Calculated properties

Calculations on Ti7Si3 (Im-3m) with r²SCAN yield a largest site-resolved magnetic moment of 0.81 Bohr magnetons, a saturation magnetization of 0.23 T, an abs(P(EF)) of 10 % and an E(lowest non-FM order) − E(FM) of 58 meV per magnetic atom.

Calculations on V2AgAl (P4/mmm) with r²SCAN yield a largest site-resolved magnetic moment of 1.47 Bohr magnetons, a saturation magnetization of 0.00 T and an abs(P(EF)) of 0.00 %.

With r2SCAN+U, we obtain for Ni2TiSiO6 (Pna21) a largest site-resolved magnetic moment of 1.68 Bohr magnetons, a saturation magnetization of 0.00 T and an E(lowest non-FM order) − E(FM) of -2 meV per magnetic atom.

With r2SCAN+rVV10, we obtain for KCu2F6 (Ima2) a largest site-resolved magnetic moment of 0.98 Bohr magnetons, a saturation magnetization of 0.00 T, an abs(P(EF)) of 4 % and an E(lowest non-FM order) − E(FM) of -51 meV per magnetic atom.

With r²SCAN, we obtain for BaV3Rh5 (Pnma) a largest site-resolved magnetic moment of 0.86 Bohr magnetons, a saturation magnetization of 0.00 T, an abs(P(EF)) of 0.00 % and an E(lowest non-FM order) − E(FM) of -5 meV per magnetic atom.

With r²SCAN, we obtain for Hf3Mn4Ni9 (P-3m1) (remark: the magnetic order is undecided) a largest site-resolved magnetic moment of 3.76 Bohr magnetons, a saturation magnetization of 0.38 T, an abs(P(EF)) of 60 % and an E(lowest non-FM order) − E(FM) of -126 meV per magnetic atom.

With r²SCAN, we obtain for Gd4O5 (P42mc) a largest site-resolved magnetic moment of 6.93 Bohr magnetons, a saturation magnetization of 0.00 T and an E(lowest non-FM order) − E(FM) of -10 meV per magnetic atom.

With r²SCAN, we obtain for YMgFeCoGe2 (P-4m2) a largest site-resolved magnetic moment of 2.84 Bohr magnetons, a saturation magnetization of 0.00 T, an abs(P(EF)) of 0.00 % and an E(lowest non-FM order) − E(FM) of -10 meV per magnetic atom.